| compound | symmetry | functional | bulk elastic modulus [GPa] |
|---|---|---|---|
| Gd$_{11}$LuAl$_{20}$O$_{48}$ | F222 | r2SCAN meta-GGA | 185 |
| black dioptase (copper(II) metasilicate) | - | r2SCAN+U | 89 |
| YNbRu$_{2}$ | P4/mmm | r2SCAN meta-GGA | 167 |
| WIr$_{31}$ | Pm$\bar{3}$m | r2SCAN meta-GGA | 377 |